Simulation summary

barium hexaboride(1 1 0) slab [Pm-3m], outermost layer half a plane of BaB2, subsurface 2 B | DFT (r2SCAN) | half the trace of the surface stress tensor (tensile positive): -0.8 N/m
Y6P5Se(1 3 1) slab [C2/m], outermost layer Y6P5Se, subsurface Y6P5Se | DFT (r2SCAN) | half the trace of the surface stress tensor (tensile positive): 1.5 N/m
TiCrC2(0001) slab [P63/mmc], outermost layer half a plane of Cr, subsurface C | DFT (r2SCAN) | half the trace of the surface stress tensor (tensile positive): -3.8 N/m
HgZnS2 [Pmc21], (110) surface, ending in HgZnS2 over HgZnS2 | DFT (r2SCAN) | half the trace of the surface stress tensor (tensile positive): 0.1 N/m
L12 TiPd3 [Pm-3m], (111) surface, ending in TiPd3 over TiPd3 | DFT (r2SCAN) | half the trace of the surface stress tensor (tensile positive): 2.0 N/m
Cr2ZrTaO8 [Cmmm], (010) surface, ending in 2 O over Cr2ZrTaO4 | DFT (r2SCAN) | half the trace of the surface stress tensor (tensile positive): 1.3 N/m
K2LiAlP2(0 1 0) slab [Ibam], outermost layer K, subsurface P | DFT (r2SCAN) (remark: The ionisation energy lies outside the usual range, so it may be wrong) | half the trace of the surface stress tensor (tensile positive): 0.5 N/m
YAu2(0 0 1) slab [I4/mmm], outermost layer Au, subsurface Y | DFT (r2SCAN) | half the trace of the surface stress tensor (tensile positive): 1.2 N/m
β-gold monoselenide(1 0 0) slab, outermost layer Se, subsurface 2 Au | r2SCAN+rVV10 | half the trace of the surface stress tensor (tensile positive): 0.5 N/m
In2SnTe(0 0 1) slab [I-42d], outermost layer half a plane of In, subsurface SnTe | r2SCAN+rVV10 | half the trace of the surface stress tensor (tensile positive): 1.2 N/m
PrCo2B2C(1 0 1) slab [I4/mmm], outermost layer half a plane of Pr, subsurface Co | DFT (r2SCAN) | half the trace of the surface stress tensor (tensile positive): -0.1 N/m
Zr2TiC3 [P-3m1], (10-10) surface, ending in C (out of ZrC) over Zr (out of ZrC) and TiC | DFT (r2SCAN) | half the trace of the surface stress tensor (tensile positive): -1.8 N/m
Zr6ON [R-3], (10-10) surface, ending in Zr6ON over Zr6ON | DFT (r2SCAN) | half the trace of the surface stress tensor (tensile positive): 1.9 N/m
Mn3Ru3ZnP4(11-20) slab [P-6m2], outermost layer P, subsurface Ru | DFT (r2SCAN) | half the trace of the surface stress tensor (tensile positive): 2.9 N/m
Ti3O(11-22) slab [P-31c], outermost layer 3 Ti, subsurface 2 O | DFT (r2SCAN) | half the trace of the surface stress tensor (tensile positive): 2.2 N/m
SrCo2Al9(11-20) slab [P6/mmm], outermost layer half a plane of Al, subsurface 2 Al and SrCo2Al3 | DFT (r2SCAN) | half the trace of the surface stress tensor (tensile positive): 0.5 N/m
YAlSi [Cmcm], (001) surface, ending in half a plane of Al over YSi | DFT (r2SCAN) | half the trace of the surface stress tensor (tensile positive): 1.1 N/m
BaUTiO6 [P21/c], (011) surface, ending in Ba over O, O and TiO | DFT (r2SCAN) | half the trace of the surface stress tensor (tensile positive): 0.4 N/m
CdZn3O4(1 1 0) slab [Pmn21], outermost layer CdO, subsurface ZnO | DFT (r2SCAN) | half the trace of the surface stress tensor (tensile positive): -0.5 N/m
Mg2Au3Zn [P4/mmm], (100) surface, ending in half a plane of Mg2Zn over 3 Au | DFT (r2SCAN) | half the trace of the surface stress tensor (tensile positive): 1.4 N/m
YMg2 Laves phase(10-11) slab, outermost layer half a plane of Mg, subsurface 2 Mg | DFT (r2SCAN) | half the trace of the surface stress tensor (tensile positive): 0.5 N/m
Ag2P2O7(0 0 1) slab [C2/m], outermost layer half a plane of Ag, subsurface 2 O | DFT (r2SCAN) | half the trace of the surface stress tensor (tensile positive): -0.7 N/m
Ce2N2Se [P-3m1], (01-11) surface, ending in N over Ce | DFT (r2SCAN) | half the trace of the surface stress tensor (tensile positive): 1.2 N/m
CoRu(1 0 0) slab [Pmma], outermost layer CoRu, subsurface CoRu | DFT (r2SCAN) | half the trace of the surface stress tensor (tensile positive): 2.6 N/m